Computed values

Compound & Space group & Case & Functional & Remark & Mean electron effective mass [m_e] \\
\hline
3R-Lu$_{2}$CCl$_{2}$ & - & +2% uniaxial strain along [1-100] & r²SCAN+D3(BJ) & doubtful & 0.50 \\
NaInHfF$_{6}$ & P312 & +1% biaxial strain in the (10-10) plane & DFT-PBEsol & - & 0.72 \\